BiZr5 (R32) by the RPA on formation and cohesion (on r2SCAN's orbitals) (remark: from hcp Zr) => energy of formation from the elements within the RPA -0.142 eV per atom
NiCoSi4 (P4/mmm) by the RPA on formation and cohesion (on r2SCAN's orbitals) (remark: from ferromagnetic hcp Co) => energy of formation from the elements within the RPA -0.33 eV per atom
Be2GeSiP4 (I-4) by the RPA on formation and cohesion (on r2SCAN's orbitals) => energy of formation from the elements within the RPA -0.44 eV per atom, RPA atomization energy per atom 3.95 eV per atom
Ga2NiCo (Fm-3m) by the RPA on formation and cohesion (on r2SCAN's orbitals) (remark: from ferromagnetic hcp Co) => energy of formation from the elements within the RPA -0.253 eV per atom
MgAl2O4 spinel (Fd-3m) by the RPA on formation and cohesion (on r2SCAN's orbitals) => energy of formation from the elements within the RPA -3.36 eV per atom, RPA atomization energy per atom 5.88 eV per atom; vs measured: formation enthalpy = -2299.9 kJ/mol (298 K), cohesive energy = 6.101 eV per atom
Nb2S (P4/nmm) by the RPA on formation and cohesion (on r2SCAN's orbitals) => energy of formation from the elements within the RPA -0.73 eV per atom, RPA atomization energy per atom 6.29 eV per atom
Co5Si3 (P6_3/mcm) by the RPA on formation and cohesion (on r2SCAN's orbitals) (remark: from ferromagnetic hcp Co) => energy of formation from the elements within the RPA -0.235 eV per atom
Ir3Fe13 (Pm-3m) by the RPA on formation and cohesion (on r2SCAN's orbitals) => energy of formation from the elements within the RPA -0.076 eV per atom, RPA atomization energy per atom 4.86 eV per atom
beta-zinc pyrovanadate by the RPA on formation and cohesion (on r2SCAN's orbitals) => energy of formation from the elements within the RPA -2.09 eV per atom
CoBaF6 (R-3m) by the RPA on formation and cohesion (on r2SCAN's orbitals) (remark: from ferromagnetic hcp Co and F2 molecules) => energy of formation from the elements within the RPA -2.66 eV per atom
Nb3Ti2B6 (Cmmm) by the RPA on formation and cohesion (on r2SCAN's orbitals) (remark: from hcp Ti) => energy of formation from the elements within the RPA -0.89 eV per atom
cubic double perovskite barium magnesium tungstate by the RPA on formation and cohesion (on r2SCAN's orbitals) => energy of formation from the elements within the RPA -3.00 eV per atom, RPA atomization energy per atom 5.81 eV per atom
HgNa2GeSe4 (I-42m) by the RPA on formation and cohesion (on r2SCAN's orbitals) => energy of formation from the elements within the RPA -0.74 eV per atom, RPA atomization energy per atom 2.71 eV per atom
Al6Co (Cmcm) by the RPA on formation and cohesion (on r2SCAN's orbitals) (remark: from ferromagnetic hcp Co) => energy of formation from the elements within the RPA -0.18 eV per atom
La2Rh2Au (Cmmm) by the RPA on formation and cohesion (on r2SCAN's orbitals) => energy of formation from the elements within the RPA -0.619 eV per atom
silicon monotelluride (SiTe) (Cmc2_1) by the RPA on formation and cohesion (on r2SCAN's orbitals) => energy of formation from the elements within the RPA -0.04 eV per atom, RPA atomization energy per atom 3.39 eV per atom
Nb2AgLaO7 (P4/mmm) by the RPA on formation and cohesion (on r2SCAN's orbitals) => energy of formation from the elements within the RPA -2.65 eV per atom
RhLaSb (Pnma) by the RPA on formation and cohesion (on r2SCAN's orbitals) => energy of formation from the elements within the RPA -1.032 eV per atom
Ti3GeC2 (P63/mmc) by the RPA on formation and cohesion (on r2SCAN's orbitals) (remark: from hcp Ti) => energy of formation from the elements within the RPA -0.89 eV per atom
TiCu4S4 (I-42m) by the RPA on formation and cohesion (on r2SCAN's orbitals) (remark: from hcp Ti) => energy of formation from the elements within the RPA -0.70 eV per atom
MgSn(BO3)2 (R-3) by the RPA on formation and cohesion (on r2SCAN's orbitals) (remark: from white Sn) => energy of formation from the elements within the RPA -2.58 eV per atom
K3Sb (P63/mmc) by the RPA on formation and cohesion (on r2SCAN's orbitals) => energy of formation from the elements within the RPA -0.52 eV per atom; vs measured: formation enthalpy = -188 kJ/mol, or -0.487 eV/atom (hexagonal DO18, 298 K)
CaAgAs (P-62m) by the RPA on formation and cohesion (on r2SCAN's orbitals) (remark: from grey As) => energy of formation from the elements within the RPA -0.835 eV per atom
SnTl2F6 (P-3m1) by the RPA on formation and cohesion (on r2SCAN's orbitals) (remark: from white Sn) => energy of formation from the elements within the RPA -2.39 eV per atom